{"formula": "Al2NP", "sg": "Pmma", "xc": "DFT (LDA)", "remark": "doubtful: it includes the strain energy of another functional's geometry", "formation enthalpy [eV atom⁻¹]": -0.74}
{"formula": "AgHf2N3", "sg": "No. 164", "xc": "DFT-r2SCAN", "formation enthalpy [eV atom⁻¹]": -1.35}